DFT results

| crystal | symmetry | theory | ω_max(Γ) of the simulation cell [1/cm] |
|---|---|---|---|
| Mg₃STe₂ | Immm | PET-MAD-S 1.6 (machine-learned potential) | 309.4 |